- BaCoO2 (Cmme), +0.75% biaxial strain in the (010) plane: SevenNet-0 (machine-learned potential) strain energy 0.933 meV per atom, half-trace of the in-plane stress tensor (compression negative) 1.258 GPa
- TiAl3Cu12 (Fmm2), -0.5% uniaxial strain along [100]: EAM (force field) (remark: doubtful: it relaxed to a cell whose proportions differ from the given one's by over 8%) strain energy 0.139 meV per atom, axial stress under uniaxial loading (tensile positive) -0.646 GPa
- pseudobrookite MgTi2O5, +0.8% biaxial strain in the (010) plane: DFT (r2SCAN) strain energy 1.233 meV per atom, half-trace of the in-plane stress tensor (compression negative) 2.437 GPa
- ordered Ge0.5Sn0.5Te (P4/mmm), +4.5% shear strain between [001] and [110]: DFT (LDA) strain energy 4.029 meV per atom, shearing stress (τ) 1.008 GPa
- TaNbO5 (Pm), +2.4% biaxial strain in the (001) plane: DFT (LDA) strain energy 23.29 meV per atom, half-trace of the in-plane stress tensor (compression negative) 11.26 GPa
- Mn2Co21B6 (Fm-3m), -1.5% biaxial strain in the (001) plane: DFT (r2SCAN) (remark: doubtful) strain energy 1.568 meV per atom, half-trace of the in-plane stress tensor (compression negative) -4.848 GPa
- Sc2FeCo3 (R-3m), +1.6% biaxial strain in the (0001) plane: MACE-MPA-0 (machine-learned potential) strain energy 4.331 meV per atom, half-trace of the in-plane stress tensor (compression negative) 3.016 GPa
- Heusler Co2FeSi, +3% uniaxial strain along [111]: PET-OMat-S (machine-learned potential) strain energy 8.082 meV per atom, axial stress under uniaxial loading (tensile positive) 7.494 GPa